Calculations on the gas-phase oxidative addition RhCp + NH3 → RhH(NH2)Cp with r2SCAN-D4//ωB97X-D3(BJ) (remark: the same calculation in ωB97M-V missed its lab check on activation energies) yield an activation enthalpy ΔH‡ at 298 K for the singlet pathway from isolated reactants of -15.2 kJ mol⁻¹.

With r2SCAN-D4//ωB97X-D3(BJ), we obtain for the gas-phase protolysis Ru(C2H5)Cp(CO)2 + HI → Ru(C2H5)I(CO)2 + CpH (remark: the same calculation in ωB97M-V missed its lab check on activation energies) an activation enthalpy ΔH‡ at 298 K for the singlet pathway from isolated reactants of 95.6 kJ mol⁻¹.

With r2SCAN-D4//PBE0-D3(BJ), we obtain for the gas-phase reaction Al(Me-amd)3 + H2O → Al(OH)(Me-amd)2 + HMe-amd (Me-amd: N,N'-dimethylacetamidinato) (remark: not checked against measurements; the saddle lies below the separated products; the reactants first form a complex; the barrier from the reactants' complex may be much higher) a ΔH‡ (298 K), one step, relative to separated reactants of -38.8 kJ mol⁻¹.

Calculations on the MoOF₃ + CH₃F abstraction channel of the gas-phase MoOF₄ + CH₃ reaction with PW6B95-D3(BJ)//ωB97X-D3(BJ) (remark: the same calculation in ωB97M-V missed its lab check on activation energies) yield an activation enthalpy at 298 K relative to the separated reactants on the doublet surface of 17.1 kJ mol⁻¹.

With PBE0-D3(BJ)//ωB97M-V, we obtain for the gas-phase reaction AsH2(NEtMe) → AsH3 + MeN=CHMe (remark: not checked against measurements) an enthalpy of activation at 298 K (one step) of 248.2 kJ mol⁻¹.

Calculations on the gas-phase reaction AlCl2(NEtMe) → AlCl2(NHMe) + C2H4 with CCSD(T)//PBE0-D3(BJ) (remark: not checked against measurements) yield an enthalpy of activation at 298 K (one step) of 313.7 kJ mol⁻¹.

Calculations on the gas-phase reaction cod → cyclo[CH2CHCHCH2CHCHCHCH] + H2 (cod: 1,5-cyclooctadiene) with r2SCAN-D4//PBE0-D3(BJ) (remark: the same calculation in ωB97M-V missed its lab check on main-group barriers) yield an activation enthalpy at 298 K (one step) of 249.1 kJ mol⁻¹.

Calculations on the gas-phase reaction SnMe3(NEtMe) → SnHMe3 + MeN=CHMe with r2SCAN-D4//PBE0-D3(BJ) (remark: not checked against measurements) yield an enthalpy of activation at 298 K (one step) of 220.1 kJ mol⁻¹.

With r2SCAN+rVV10//ωB97M-V, we obtain for the gas-phase reaction Ni(dmap)2 → NiH(dmap) + CH3N(CH3)CH2C(CH3)O (dmap: 1-dimethylamino-2-propoxide) (remark: the same calculation in ωB97M-V missed its lab check on main-group barriers; the saddle lies below the separated products; a ground state's spin is unsure; the products need a change of spin) an activation enthalpy at 298 K (one step) of 148.0 kJ mol⁻¹.

Calculations on the gas-phase reaction cyclo[C(CH2CH3)(SiCl3)CHCHCHCH] → cyclo[C(CHCH3)CHCHCHCH] + SiHCl3 with PBE0-D3(BJ) (remark: the same calculation in ωB97M-V missed its lab check on main-group barriers) yield an activation enthalpy at 298 K (one step) of 297.2 kJ mol⁻¹ and an activation entropy ΔS‡ at 298 K, 1 bar, one step of 0 J/(mol K).

Calculations on the gas-phase reaction Hf(NMe2)3(O2CH) → HfH(NMe2)3 + CO2 with CCSD(T)//PBE0-D3(BJ) (remark: not checked against measurements) yield an enthalpy of activation at 298 K (one step) of 189.3 kJ mol⁻¹.

With ωB97M-V//PBE0-D3(BJ), we obtain for the gas-phase reaction InCp + NH3 → In(NH2) + CpH (remark: not checked against measurements; the saddle lies below the separated products; the barrier from the reactants' complex may be much higher) a ΔH‡ (298 K), one step, relative to separated reactants of 112.8 kJ mol⁻¹, a ΔG^‡ at 298 K, 1 bar for one step, referenced to isolated reactants of 153 kJ mol⁻¹, a ΔG^‡ at 500 K, 1 bar for one step, referenced to isolated reactants of 181 kJ mol⁻¹ and a ΔG^‡ at 700 K, 1 bar for one step, referenced to isolated reactants of 209 kJ mol⁻¹.